NaCuI₆ (No. 2); DFT (r2SCAN); harmonic average of the effective mass of holes over crystal directions: 1.223 m0; G_VRH: 3.87 GPa; Young's modulus (Voigt–Reuss–Hill average): 9.80 GPa; VRH Poisson's ratio: 0.266; isotropic aggregate V_P: 1.719 km s⁻¹
NaLi₃Nb₄O₁₂ (No. 229); DD-PBE0; calculated minimum direct energy gap: 3.028 eV
Si₃CO₈ (No. 5); DFT-PBEsol; B_0: 58 GPa
Y3IrAl3SnGe (P-6), -0.75% uniaxial strain along [11-20]; HISS; density of states within about 0.2 eV of the Fermi energy: 0.197 states/eV per atom
W2Pt2S6TeSe (Cm); hybrid DFT (HSE06) (remark: doubtful: it includes the strain energy of another functional's geometry); enthalpy of formation: -0.4 eV per atom
CrAlF₆ (No. 225); DFT (r2SCAN); volume per atom: 13 Å³ per atom
infinite-layer NdNiO₂; PBEsol+DMFT; largest paramagnetic-state d-shell local moment at long times: 0.725 μB; largest equal-time local magnetic moment of any d shell: 1.078 μB; QP mass enhancement: 8.849
In₄GaN₄As (No. 119); hybrid DFT (HSE06); density of states within about 0.2 eV of the Fermi energy: 0.089 states/eV per atom